Computed values

[r²SCAN on HSE06 geometries] c-silicon, Se_{Si}-Va_{Si} complex, charge state 0, S = 1, approximately C_3v symmetry (remark: the ground state is unsure): spin population summed over all Se atoms = 0.02 electrons, spin population summed over all Si atoms = 1.98 electrons
[PBEsol ΔSCF on r²SCAN geometries] corundum (aluminum oxide), N_{O}-Va_{O} complex, charge -1, atom: Al with 4 O at 1.86 to 2.02 Å and 1 N at 1.88 Å, 1.9 Å from the defect (remark: such values missed their lab check, which had only other elements): change in aluminum 2p binding energy from its perfect-crystal value = -1.21 eV
[r²SCAN+rVV10] a bilayer of GaSe-type Ga2SSe (Se-Ga-Ga-S from the bottom) on H-MoTe2 with its upper layer shifted 5/6 of the cell's long diagonal from AbA AccA stacking, sites lettered from the bottom, anions in capitals, strained to a common lattice, AbA BaaB is at 1/3 (remark: not checked against measurements): energy relative to AbA BaaB stacking = 48.34 meV per unit cell, interlayer spacing d (between the facing atomic planes) = 3.830 Å, potential step (top vacuum minus bottom vacuum) = -183.8 mV
[DD-r²SCAN] beta-gallium(III) oxide [C2/m], point defect N_{O}, O site, CN = 3 (Ga), d_avg = 1.87 Å, M = 1 μB (q = 0), 0 μB (q = -1), metastable at q = -1: ΔQ (0/-1) = 1.99 amu^½ Å, largest atomic displacement between the 0 and -1 charge states = 0.18 Å